Compound	Symmetry	Method	Remark	Enthalpy of formation [eV atom⁻¹]
TiMoGe$_{4}$	#22	DFT (PBEsol)	-	-0.3
CuSc4AlTe8	P-42m	DFT (PBEsol)	-	-0.7
Sc$_{6}$AsPS$_{4}$	#12	r2SCAN+SOC	-	-2.0
LaHf$_{3}$	#65	BEEF-vdW	-	0.3
Al$_{5}$Ni	#123	PET-OMat-S (machine-learned potential)	-	-0.2
CdZnSeTe	#156	HSE06 hybrid DFT	-	-0.7
TaVGe	#74	HSE06 hybrid DFT	-	-0.4
KTlPdClBr3	Pm	DFT-LDA	-	-1.1
Y$_{2}$CuIn	#225	rSCAN	-	-0.4
Ca$_{3}$ZnSn$_{2}$	#123	optB86b-vdW	doubtful: it includes the strain energy of another functional's geometry	-0.6
TaZrV$_{2}$N$_{4}$	#25	DFT (PBEsol)	-	-1.3
Sr$_{2}$PtAgN	#123	r2SCAN+SOC	-	-0.6